## Hg2Be3Se3Te2 [Cm], +1% uniaxial strain along [010]
DFT-HSE06 results
longest Be bond length in the first coordination shell: 2.489 Å
average lateral strain: -0.253 %